First-principles data

At the rVV10 level, a sheet of magnesium telluride (space group R-3m, rhombohedral) (1-layer) shows an IP of 6.02 eV.
According to GGA-PBEsol, a sheet of HfTiS₂Se₂ (remark: doubtful) has an IP of 5.62 eV.